At the DFT-PBEsol level, Y2BiO2 (yttrium bismuth oxide) (space group I4/mmm, #139) ((100) plane strained biaxially by +2.4%, remaining dimensions unchanged) (remark: doubtful) shows a strain energy of 10.38 meV/atom.
At the GFN1-xTB (tight binding) level, SnSi2 (tin silicide) (space group I-4m2, #119) ((001) plane strained biaxially by +2%, remaining dimensions unchanged) shows a strain energy of 9.526 meV/atom and an average in-plane stress (σxx + σyy)/2 (tensile > 0) of 2.885 GPa.
According to PET-OMat-S (machine-learned potential), 2H-copper aluminum oxide (space group P6_3/mmc, #194) (biaxial ε∥ = +2%, (11-20) plane) has a strain energy of 10.80 meV/atom and an average in-plane stress (σxx + σyy)/2 (tensile > 0) of 8.154 GPa.
At the BLYP level, SrCu2Te2 (space group I4/mmm) (+2.4% uniaxial strain along [100], other dimensions held) shows a strain energy of 3.779 meV/atom and a uniaxial tensile stress (negative in compression) of 1.839 GPa.